KCu<sub>2</sub>PSe<sub>4</sub> in I222 was studied in HSE, where its mean electron effective mass equals 0.71 m_e.

Within optPBE-vdW, K<sub>2</sub>LiSb in Cmcm is found to have a mean electron effective mass of 0.16 m_e.